{"formula": "4H-SiC grown at T = 1900 °C with anion share 1 and doped with Al to 10^20.55 cm^-3", "xc": "VASP (PBEsol with hybrid band edges)", "log10 hole carrier concentration (cm-3)": 18.05, "log10 of the compensating charge concentration in cm⁻³": 19, "dopant supersaturation [eV]": 0.404}